| Formula | Symmetry | System | Functional | Remark | Result |
|---|---|---|---|---|---|
| W3Ge | No. 123 | fixed V3Ge cell | DFT (PBEsol) | - | electronic DOS in a window of about ±0.2 eV centered on the Fermi energy 0.657 states/eV per atom; mean magnitude of the group velocity on the Fermi surface 5.467 10⁵ m/s; Drude ħω_p (rms average over x, y and z) 7.381 eV; Drude ħω_p (ab-plane component) 7.306 eV; ħω_p,c 7.529 eV; directionally averaged resistivity–mean free path product 6.104 10⁻¹⁶ Ω m² |
| Sr2AsI | No. 166 | +1.5% strain applied along the [1-100] axis | r2SCAN meta-GGA | - | minimum optical phonon frequency ω_min at the Γ point (imaginary modes negative) 55.23 1/cm |
| In4HgAs4Se | No. 160 | - | PET-MAD-S 1.6 (machine-learned potential) | - | c44 18.55 GPa; νH 0.326; isotropic aggregate VP 3.690 km/s; speed of sound (shear waves, polycrystal) 1.876 km/s; Debye temperature from elastic wave velocities 204.6 K |
| Mg4PbSeTe4 | No. 139 | - | DFT-LDA | - | CBM effective mass 0.25 m_e |
| In4Al2As3Bi3 | No. 156 | - | vdW-DF3-opt2 | doubtful: it includes the strain energy of another functional's geometry | ΔHf -0.02 eV atom⁻¹ |
| Cu2Pd3Mg | No. 164 | - | PET-OMat-S (machine-learned potential) | without LO-TO splitting | top zone-centre optical mode 293 1/cm |
| GeSiC2 | No. 160 | under 5 GPa | r2SCAN meta-GGA | - | V/N 11.3 Å3/atom |
| Al2AgCuCo4 | No. 65 | +4.5% biaxial strain in (001), no Poisson relaxation | r2SCAN meta-GGA | without LO-TO splitting | top zone-centre optical mode 291 1/cm |
| GaAuScLi | No. 216 | fixed LiScAuAl cell | DFT (PBEsol) | - | computed Eg (direct) 1.163 eV |
| Sc4InGaN2 | P-6m2 | - | PET-OMat-S (machine-learned potential) | - | minimum optical phonon frequency ω_min at the Γ point (imaginary modes negative) 66.17 1/cm |
| GaMo2Ti | No. 123 | - | HSE06 hybrid DFT | doubtful: it includes the strain energy of another functional's geometry | ΔHf -0.19 eV atom⁻¹ |
| Al2VHf3C2 | No. 156 | - | HSE12 | doubtful: the average over energy may be far from the value at the Fermi level itself, and can even change the other way | electronic DOS in a window of about ±0.2 eV centered on the Fermi energy 0.252 states/eV per atom |
| CGe3Si | No. 44 | - | r2SCAN+rVV10 | - | V/N 17.4 Å3/atom |
| In3ScZn2O8 | No. 166 | - | HSE06+BSE | - | refractive index at 589 nm including excitonic effects 2.103 |
| CdAlZn4Ti6 | No. 12 | - | PET-OMat-S (machine-learned potential) | - | ΔHf -0.19 eV atom⁻¹ |
| RhLiSe2 | No. 164 | - | r2SCAN meta-GGA | - | V/N 18.0 Å3/atom |
| Al2GaAs3 | No. 44 | under 1 GPa | PET-OMat-S (machine-learned potential) | - | V/N 23.3 Å3/atom |
| In5PAs4 | R3m | - | r2SCAN meta-GGA | doubtful: the gap is so narrow that the bands may be inverted | hole eff. mass (directional harmonic avg.) 0.049 m_e |
| InV4MgN2 | No. 187 | - | PET-MAD-S 1.6 (machine-learned potential) | - | minimum optical phonon frequency ω_min at the Γ point (imaginary modes negative) 70.32 1/cm |
| RuSi | No. 62 | - | HSE06 hybrid DFT | - | minimum optical phonon frequency ω_min at the Γ point (imaginary modes negative) 124.6 1/cm |
| Al4Se3S2 | No. 12 | - | MACE-MPA-0 (machine-learned potential) | - | bulk elastic modulus 50 GPa |
| Sb3Al3N2As4 | P3m1 | - | revTPSS | doubtful: it includes the strain energy of another functional's geometry | ΔHf 0.06 eV atom⁻¹ |
| ScAuFr2Br2Cl4 | No. 139 | - | r2SCAN+SOC | - | CBM effective mass 0.53 m_e |
| SnGe3C2 | No. 8 | under 8 GPa | HSE12s | - | electronic DOS in a window of about ±0.2 eV centered on the Fermi energy 0.232 states/eV per atom |